r²SCAN+rVV10 predicts that SiCl4 adsorbed on β-Si3N4(0001) with 6.0 NH2 and 6.0 NH per nm² (coverage 0.67 per nm², intact) (remark: not checked against measurements) has a ΔE_ads (negative means binding) of -0.43 eV.
HSE06 on r²SCAN geometries predicts that a Ga atom (neighbours O at 1.86, 1.86, 1.87 and 1.98 Å; H at 1.81 Å; nearest metal In at 2.97 Å; 1.81 Å from the defect) at interstitial H (charge -1; as H on metal; nearest metals Ga at 1.8 Å, In at 1.9 Å, In at 2.7 Å, Ga at 2.9 Å and Ga at 3.4 Å) in a-InGaO (In:Ga = 1:2) (remark: such values missed their lab check; a learned potential made the glass; usually not the lowest form at this charge) has a ⁷¹Ga NMR quadrupolar coupling parameter C_Q of -10.7 MHz and a quadrupolar asymmetry of 0.81.
HSE06 (partly with r²SCAN force constants) + T-matrix and Boltzmann transport predicts that iron replacing carbon in 3C-SiC (within the RTA at T = 300 K, neutral vacancy-interstitial-type complex with iron off-center, concentration 1x10^20 cm^-3) (remark: the same calculation in r2SCAN missed its lab check; may not be converged in the phonon mesh; from a small supercell, whose images affect the defect strongly) has a phonon frequency at 50% thermal conductivity accumulation of 1.9 THz and a phonon mean free path at 50% cumulative thermal conductivity of 3200 nm.
ωB97X-D3(BJ) gives gaseous Mo(OEt) (name: ethoxomolybdenum) an internuclear separation R(Mo–O) of 1.916 Å.
transition-state theory on ωB97M-V//r²SCAN+rVV10 gives the reaction CHO2* + H2 → HCOOH + H* at a full inhibitor layer of HCOOH (bound by HCOOH + OH* → CHO2* + H2O; 4.1 per nm²) on amorphous SiO2 with 4.1 OH per nm² (1.45 nm² cell, gas at 10 Pa) (remark: r2SCAN+rVV10 missed its lab check on layers' densities and losses; one patch of a glass that a learned potential made; the loss may only thin the layer; the slab has a lower form) a common logarithm of the net per-site reaction rate in s⁻¹ at 150 °C, competition from other reactions ignored of -13.4, a common logarithm of the net per-site reaction rate in s⁻¹ at 250 °C, competition from other reactions ignored of -10.5, a common logarithm of the net per-site reaction rate in s⁻¹ at 350 °C, competition from other reactions ignored of -8.6 and a common logarithm of the net per-site reaction rate in s⁻¹ at 450 °C, competition from other reactions ignored of -7.1.
optB86b-vdW on r²SCAN geometries predicts that Ag migration by the vacancy mechanism in Ti2AlC in P63/mmc (on Al's site, paired with a vacancy of Al) (remark: not checked against measurements) has a binding energy of the solute–vacancy pair (positive values mean binding) of 0.13 eV.
GGA-PBEsol gives randomly located aluminum vacancy defects (V_Al) in Ti-Al compound TiAl in P4/mmm, #123 (concentration 6% on the aluminum sublattice, 2.9 per 100 sites overall) a theoretical density of 3.89 g/cm^3 and a (V − V_perfect)/V_perfect at equal number of lattice sites (uncertainty ≥ 0.5 pp) of -0.9 %.
GGA-PBEsol gives fcc-Ir(111)/F/fcc-Ir(111) with an interfacial F areal density of 12.1 nm⁻² (listed from the bottom up, close-packed rows parallel, the two leads twinned) (remark: the same calculation in r2SCAN missed its lab check; an idealized interface) a W_sep (weakest cleavage plane) of 1.34 J m-2.